{"formula": "In₃Pt₁₂Zr", "sg": "P4/mmm", "xc": "r2SCAN", "unscreened plasma energy of free electrons [eV]": 3.52, "least unscreened plasma energy over polarisations [eV]": 2.96, "lowest plasmon [eV]": 22.91, "sunlight absorbed by an opaque piece [%]": 40, "daylight through a 10 nm film [%]": 11, "width of hyperbolic range [eV]": 0.00}
{"formula": "Mg2Ti4O9", "sg": "P-3c1", "xc": "r2SCAN+U", "electron density of states mass [m_e]": 10, "effective density of conduction states at 300 K [per cm³]": 8.2e+20, "distance to the next conduction band of its spin [eV]": 0.00, "distance to the conduction bottom of the other spin [eV]": 0.29, "hole mass [m_e]": 5.5, "hole density of states mass [m_e]": 4.7}
{"formula": "Ti₂CaSrO₆", "sg": "Pmc2₁", "xc": "r2SCAN shifted to the HSE06 gap", "refractive index at 589 nm (along a)": 2.29, "refractive index at 589 nm (along b)": 2.29, "refractive index at 589 nm (along c)": 2.26}
{"formula": "C₁₄H₁₀ClN₃Pt", "sg": "C2/c", "xc": "HSE06", "calculated least direct gap [eV]": 2.64, "calculated band gap with spin-orbit coupling [eV]": 2.60, "calculated least direct gap with spin-orbit coupling [eV]": 2.63}
{"formula": "RhMo₂Ta₆", "sg": "C2/m", "xc": "r2SCAN", "volume [Å³/atom]": 16.9}
{"formula": "In₄IrY", "sg": "Pmma", "xc": "r2SCAN", "unscreened plasma energy of free electrons [eV]": 2.27, "lowest plasmon [eV]": 12.69, "plasmonic quality −ε1/ε2 at 633 nm": 0.02, "sunlight absorbed by an opaque piece [%]": 40, "daylight through a 10 nm film [%]": 15, "width of hyperbolic range [eV]": 0.00}
{"formula": "FrHF₂", "sg": "I4/mcm", "xc": "r2SCAN", "distance to the next valence band [eV]": 0.06}
{"formula": "RhSmGe", "sg": "Pnma", "xc": "r2SCAN", "elastic constant (C11) [GPa]": 192, "elastic constant (C12) [GPa]": 72.9, "elastic constant (C13) [GPa]": 91.0, "elastic constant (C22) [GPa]": 195, "elastic constant (C23) [GPa]": 108, "elastic constant (C33) [GPa]": 139}